First-principles data

Q: What does r2SCAN+rVV10 give for C8H16Cl5NbO2 (space group P-1)?
A: The average volume per atom is 11.7 Å^3/atom.